- Be₂GeSiN₄ (space group Pmn2₁, #31): DFT-r2SCAN mass per unit volume 4.16 g cm⁻³, energy relative to competing phases 1 meV atom⁻¹, crystal binding energy relative to isolated atoms 5.49 eV atom⁻¹
- NaLaSn2(P2S6)2 (space group P1): DFT-r2SCAN E_form -0.77 eV atom⁻¹
- Bi2GaAsTe6 (space group R3): r²SCAN+rVV10 mass per unit volume 6.52 g cm⁻³, energy relative to competing phases 20 meV atom⁻¹, crystal binding energy relative to isolated atoms 2.84 eV atom⁻¹
- B2 ZrZn: G0W0 from r²SCAN τe at 2 eV (G₀W₀) 4.5 fs, hot-electron inelastic mean free path at 2 eV calculated with G0W0 2.5 nm, hot-electron inelastic mean free path at 5 eV calculated with G0W0 0.6 nm, G0W0 hole lifetime at 2 eV 3.6 fs, inelastic scattering length of holes at 2 eV in the G0W0 approximation 2.1 nm
- MgTa₃N₄(011̄1) surface (space group P3̄m1, #164): DFT-r2SCAN vacuum work function 3.88 eV
- Sr4Ga8Ge15 (space group R3), (10-11) surface: r²SCAN+rVV10 (remark: may be polar) γ_surf 0.95 J/m2
- La₂Bi₄O₉ (space group C2, #5): r²SCANh E_form -2.06 eV atom⁻¹
- SrCu₄Zn₂(011) surface (space group Pnma, #62): DFT-r2SCAN γ_surf 0.87 J/m2
- LuPt₂Ga₂(011̄2) surface (space group P3̄m1, #164): DFT-r2SCAN vacuum work function 4.11 eV
- BiScO₄ (space group Cmmm, #65): DFT-r2SCAN bulk modulus B0 166 GPa
- Zn₂Hf(CN₂)N₂ (space group P3̄m1, #164): DFT-r2SCAN V/N 12.2 A^3/atom
- C₁₁H₁₀BN₂F₃ (space group P1, #1): r²SCAN+rVV10 theoretical Eg^dir 1.74 eV
- Cu₂ZnTi₂Ta₂O₁₂ (space group P1, #1): r²SCAN+U mass per unit volume 6.65 g cm⁻³, energy relative to competing phases 78 meV atom⁻¹
- CaMgZn2O4 (space group Pmn21): DFT-r2SCAN largest squared coupling factor of the longitudinal thickness mode 16.6 %, maximum longitudinal piezoelectric coefficient d33 24.5 pC/N, piezoelectric coefficient e33 along the direction of its maximum 1.49 C m⁻², maximum effective transverse piezoelectric coefficient e31,f 1.63 C m⁻², g33,max 195.8 mV m/N, highest thin-film figure of merit for energy harvesting (e31,f²/ε) 29.9 GPa
- Cs₂RbSrSiS₄Br (space group P2₁/c, #14): DFT-HSE06 theoretical band-gap energy 4.24 eV
- AgGa₃ (space group Pm3̄m, #221): DFT-r2SCAN E_form 0.14 eV atom⁻¹
- SnTa₂O₆ (space group C2/c, #15): DFT-HSE06 theoretical Eg^dir 3.03 eV
- gamma-BiB₃O₆ (space group P2₁/c, #14): DFT-r2SCAN mass per unit volume 6.17 g cm⁻³, energy relative to competing phases -14 meV atom⁻¹, crystal binding energy relative to isolated atoms 6.09 eV atom⁻¹; vs experimental value: BiB3O6 (C2): density = 4.9 g/cm³
- Ni₄Nb₂O₉ (space group P3c1, #158): r²SCAN+U (remark: the magnetic order is undecided) magnetic moment per atom 0.00 Bohr magnetons per atom
- ZnMnIn4O8 (space group F-43m): r²SCAN+U V/N 13.0 A^3/atom
- CrB₂P₄ (space group P6₃/mmc, #194): DFT-HSE06 V/N 12.9 A^3/atom
- LaSc(BO3)2 (space group R-3), (01-12) surface: DFT-r2SCAN γ_surf 0.82 J/m2
- NiPdS₃ (space group P1̄, #2): r²SCAN+rVV10 E_form -0.26 eV atom⁻¹
- Mg₂InSbTe₂(130) surface (space group Pmn2₁, #31): r²SCAN+rVV10 γ_surf 0.60 J/m2